DFT results

Crystal, Space group, Theory, Hole effective mass along c [m_0], Hole mass along the a-axis [m_0], Hole eff. mass (b direction) [m_0]
Na2Se3, Pnma, r2SCAN, 1.4, 1.7, 2.8